| compound | space group | theory | remark | formation energy per atom [eV atom⁻¹] |
|---|---|---|---|---|
| TiMoSeTe$_{3}$ | P3m1, #156 | PET-OMat-S (machine-learned potential) | doubtful: it includes the strain energy of another functional's geometry | -0.54 |